ordered Hf₁.₅Ti₀.₅GaSi₂ [Cm] was studied in r2SCAN, where its mean distance from Hf to its 8 nearest neighbours equals 2.780 Å and its mean distance from Ti to its 8 nearest neighbours equals 2.754 Å.